## trigonal Sn4NbS8Se2 (P3m1)
OFR2 results
remark: doubtful: it includes the strain energy of another functional's geometry
formation energy: -0.6 eV atom⁻¹

## LaCu2Ga2 (P4/nmm)
DFT (r2SCAN) results
formation energy: -0.5 eV atom⁻¹

## rhombohedral BiCs6SbSe6 (R3m)
DFT (r2SCAN) results
formation energy: -1.1 eV atom⁻¹

## monoclinic AlGa3N4 (Cm)
DFT (LDA) results
formation energy: -1.0 eV atom⁻¹

## hexagonal SnCuHf (P-62m)
PET-OMat-S (machine-learned potential) results
formation energy: -0.2 eV atom⁻¹

## trigonal Hf2KCl6 (P-31m)
DFT (LDA) results
formation energy: -1.8 eV atom⁻¹

## tetragonal Na3Ba2Se2Te2 (I4/mmm)
DFT-PBEsol results
formation energy: -1.1 eV atom⁻¹

## Pb3CdSe4 (I4/mmm), I4mm order
PET-OMat-S (machine-learned potential) results
formation energy: -0.5 eV atom⁻¹

## orthorhombic Fe2VB4 (Immm)
DFT-PBEsol results
formation energy: -0.6 eV atom⁻¹

## Ta2Ti2WRu3 (P4mm)
DFT (r2SCAN) results
formation energy: -0.5 eV atom⁻¹

## hexagonal AuLa (P6_3/mmc)
DFT (LDA) results
remark: doubtful: it relaxed to a cell whose proportions differ from the given one's by over 8%
formation energy: -0.6 eV atom⁻¹

## orthorhombic SnAuSc (Pnma)
revTPSS results
remark: doubtful: it includes the strain energy of another functional's geometry
formation energy: -0.7 eV atom⁻¹

## monoclinic SnTi2Zn2O8 (C2/m)
DFT (r2SCAN) results
formation energy: -2.4 eV atom⁻¹

## KTlCa2Br6 (R3)
PET-OMAD-S (machine-learned potential) results
formation energy: -1.9 eV atom⁻¹

## rhombohedral CdH12TeO9 (R3)
MACE-MPA-0 (machine-learned potential) results
formation energy: -1.2 eV atom⁻¹

## cubic Zn2CuRu (Fm-3m)
vdW-DF3-opt2 results
remark: doubtful: it includes the strain energy of another functional's geometry
formation energy: 0.0 eV atom⁻¹